Simulation summary

- ClF₂Pr (Pnma): r2SCAN+rVV10 (on a learned potential's structures, which DFT didn't relax again where its forces were small, with any size correction from that potential's own relaxations) activation energy for fluorine migration by the vacancy mechanism along the most favourable path 0.12 eV
- LaPrF6 (P321), ion: F, by: vacancy, directions: 1: r2SCAN+rVV10 (on a learned potential's structures, which DFT didn't relax again where its forces were small, with any size correction from that potential's own relaxations) activation energy for fluorine migration by the vacancy mechanism along the most favourable path 0.27 eV